{"compound": "low-density non-crystalline InGaZnO₄ (mass density 5.53 g/cm³)", "system": "O atom (bonded to 2 In and 1 Ga at 1.88 to 2.16 Å), defect-free, quenched sample 8", "method": "LAK on r2SCAN geometries", "remark": "such values missed their lab check; a learned potential made the glass", "oxygen-17 quadrupolar coupling C_Q [MHz]": 6.53}
{"compound": "bond-switch-generated a-SiO₂ of normal density", "system": "one triplet O2 molecule, at one cell's lowest site, centred 3.07 Å from the nearest atom of the undisturbed glass, closest contact O to O 2.97 Å", "method": "rev-vdW-DF2 on r2SCAN+rVV10 geometries", "remark": "not checked against measurements; the glass is a bond-switching model; the search can miss sites where the gas takes an electron or reacts", "gas insertion energy E_ins (w.r.t. the free gas, negative for binding) [eV]": -0.24}
{"compound": "Cl-terminated m-HfO₂(-111) (9.2 Cl nm⁻²)", "system": "reaction Hf(PEt3)* + PEt3(g) → Hf(PEt3)2* at a top Hf atom (originally bonded to 4 O and 3 Cl), 1.31 nm² cell", "method": "rev-vdW-DF2//r2SCAN+rVV10", "remark": "not checked against measurements; a state may be metastable; crowded by its periodic images; includes the strain of a crowded layer; may include a rearrangement of the surface", "reaction energy for uptake of the ligand [eV]": -1.18}
{"compound": "cyclo-C(C)CCC(C)CHCH adsorbed on Ru(10-15)", "method": "RPBE//rev-vdW-DF2", "remark": "the same calculation in rev-vdW-DF2 missed its lab check", "ΔE_form (ref. CH₄(g) and H₂(g)) [eV]": 11.87}